First-principles data

Rb6H4IBr [C2/m] | HLE16 | mean high-frequency relative permittivity 2.261 | directionally averaged long-wavelength refractive index 1.504
calcium diiodide (CaI2) [P-62m, No. 189] | r2SCAN+D3(BJ)-ATM | mean high-frequency relative permittivity 4.696 | directionally averaged long-wavelength refractive index 2.167 | extraordinary minus ordinary refractive index -0.017; vs expt.: CaI2 (P-3m1): refractive index 1.8 (at 410 nm)
Al3As4In [P-43m, No. 215] | BLYP (remark: doubtful) | mean high-frequency relative permittivity 11.61 | directionally averaged long-wavelength refractive index 3.407
CsLi2Sb [R-3m, No. 166] | DFT (PBEsol) (remark: doubtful) | mean high-frequency relative permittivity 6.741 | directionally averaged long-wavelength refractive index 2.596
Br3H2IK2 [P3m1, No. 156] | DFT (r2SCAN) | mean high-frequency relative permittivity 2.384 | directionally averaged long-wavelength refractive index 1.544 | extraordinary minus ordinary refractive index 0.271
BrCsF2 [Pnnm, No. 58], at 6 GPa | DFT (r2SCAN) | mean high-frequency relative permittivity 2.812 | directionally averaged long-wavelength refractive index 1.677
Au2Ba3I2O4Sr [Cm, No. 8] | DFT (r2SCAN) | mean high-frequency relative permittivity 3.845 | directionally averaged long-wavelength refractive index 1.961
GaPt2SbZr2 [I-42d, No. 122], +2.4% uniaxial strain along [110] | DFT (r2SCAN) (remark: doubtful) | mean high-frequency relative permittivity 16.35 | directionally averaged long-wavelength refractive index 4.044
Ca2LiPSe [P4/mmm, No. 123] | DFT (PBEsol) (remark: doubtful) | mean high-frequency relative permittivity 7.137 | directionally averaged long-wavelength refractive index 2.672
K3RbS4Tl4 [P3m1, No. 156] | DFT (r2SCAN) | mean high-frequency relative permittivity 5.083 | directionally averaged long-wavelength refractive index 2.255
dipotassium ditelluride (KTe) [Pbam, No. 55] | r2SCAN+D3(BJ) (remark: doubtful) | mean high-frequency relative permittivity 6.485 | directionally averaged long-wavelength refractive index 2.547
Mg3O6Sc2 [R3m, No. 160] | GAM | mean high-frequency relative permittivity 3.545 | directionally averaged long-wavelength refractive index 1.883 | extraordinary minus ordinary refractive index -0.073
SiO2 [P6322], +1.12% shear strain between [11-20] and [1-100] | DFT (r2SCAN) (remark: doubtful: the cells may differ in a second way, such as a distortion that only some of them made, so their differences needn't come from the stated change) | mean high-frequency relative permittivity 2.089; vs expt.: unstrained SiO2 (α-quartz, P3121): electronic permittivity 2.4
MgSe2Te2Zn3 [C2, No. 5] | DFT (r2SCAN) | mean high-frequency relative permittivity 6.461 | directionally averaged long-wavelength refractive index 2.542
As4Mg3Rb2Si [C222, No. 21] | DFT (r2SCAN) | mean high-frequency relative permittivity 6.257 | directionally averaged long-wavelength refractive index 2.501
Ba4ClI4Sb [Immm, No. 71] | DFT (PBEsol) (remark: doubtful: differences from other cells or methods may come from unequal k-meshes, smearings or other settings) | mean high-frequency relative permittivity 4.864